Task: estimate the DFT-r2SCAN result for tetragonal CsPt₂In [No. 122].
Answer: volume 29.9 Å3/atom

Q: What does r²SCAN+U give for CoVO3 [Cmcm]?
A: The maximum local magnetic moment is 2.52 Bohr magnetons, the net magnetization is 0.66 T and the min(E_non-FM) − EFM is 6 meV per magnetic atom.